Calculated properties

- aluminium antimonide (AlSb), (1 1 0) face, 4.4 Å thick layer: PBE+D3(BJ) (remark: doubtful: it includes the strain energy of another functional's geometry) surface energy 0.7 J/m²
- NaLiCrO4 (Cmcm): PBE0 calculated band gap 4.8 eV
- TaNbAsP (Imm2, #44), (0 1 0) face, 5.1 Å thick layer: DFT-r2SCAN density of states within about 0.2 eV of the Fermi level 0.853 states/eV per atom
- wurtzite aluminum monophosphide, (11-20) face, 13.5 Å thick layer: PBEsol+D3(BJ) electron affinity 3.9 eV